{"compound": "La3CoBi", "space_group": "R-3m, #166", "system": "In dopant on a Bi site, substitution level 1/7", "method": "hybrid DFT (HSE06)", "average DOS within approximately ±0.4 eV of the Fermi level [states/eV per atom]": 0.701}
{"compound": "B2 NiMn", "space_group": "Pm-3m, #221", "system": "Fe dopant on a Mn site, substitution level 1/16", "method": "r2SCAN+rVV10", "average DOS within approximately ±0.4 eV of the Fermi level [states/eV per atom]": 0.580, "spin polarisation near the Fermi level [%]": -47.03, "total magnetization of the cell [μ_B]": 75.23, "maximum local spin moment [μ_B]": 3.851}